crystal	symmetry	system	method	result
Nb2Mo4Co3Ru3	Pmm2, #25	2/2 superlattice	r2SCAN	magnetic moment per atom 0.26 μB per atom
NiPtAl4	P4/mmm, #123	1/1 superlattice	RPA@r²SCAN	enthalpy of formation -0.65 eV per atom
Sc2NAs	R-3m	-	PET-OMat-S (machine-learned potential)	enthalpy of formation -1.46 eV per atom
MnCoSi	P63/mmc	-	LDA	calculated band gap 0.00 eV
Hf2ZrTiC2Si2	P1	2 + 2 superlattice	r2SCAN	mean Zr–neighbor distance (2 nearest neighbors) 2.283 Å
CsRbMg2Sb2	P4mm	-	HSE06	K0 19 GPa
Hf3Zr3PtPd	R3	1 + 1 superlattice	HSE06	calculated band gap 0.00 eV
RbKNb2O6	Amm2, #38	1/1 superlattice	PBEsol	enthalpy of formation -2.61 eV per atom